DFT results

ZnS (space group F-43m), slip by 1/2[1-10] on (111), shuffle set, n = 2×10²⁰ cm⁻³ by LDA on r2SCAN geometries (remark: not checked against measurements) → unstable SFE with out-of-plane relaxation only 971 mJ/m²
ZrF4 in its bulk form (space group C2/c), etch reaction ZrF4(s) + 3 HI(g) → ZrFI3(g) + 3 HF(g) by ωB97M-V//r2SCAN+rVV10 (remark: only r2SCAN+rVV10 has a lab check's verdict) → ΔE_rxn per atom removed (overall reaction) 3.68 eV
isolated As⁰–Au⁰ atom pair, energy: CM frame, scattering: classical, potential: repulsive part, state: lowest found by scalar-relativistic Hartree-Fock (remark: not checked against measurements) → transport cross section at 100 eV 4.85 Å², transport cross section at 300 eV 3.18 Å², transport cross section at 1000 eV 1.80 Å², transport cross section at 3000 eV 0.994 Å²
a-InGaZnO (In:Ga:Zn = 4:1:1), In atom (bonded to 6 O; 3.94 Å from the defect) at interstitial H (charge -1; as H on metal; nearest metals Zn at 1.6 Å, In at 1.8 Å, In at 3.0 Å, Ga at 3.2 Å and In at 3.2 Å) by LAK on r2SCAN geometries (remark: such values missed their lab check, which had only other elements; a learned potential made the glass; usually not the lowest form at this charge) → ¹¹⁵In C_Q 341 MHz